First-principles data

GaN, Mn_Ga–Li_Ga, charge +1, spin 1/2, about Cs symmetry; DD-PBE0 on HSE06 geometries (remark: the ground state is unsure; may not be the lowest state of this charge; may be spin-contaminated); total gallium spin population 0.11 electrons; total lithium spin population -0.02 electrons; total manganese spin population 2.04 electrons; total nitrogen spin population -1.14 electrons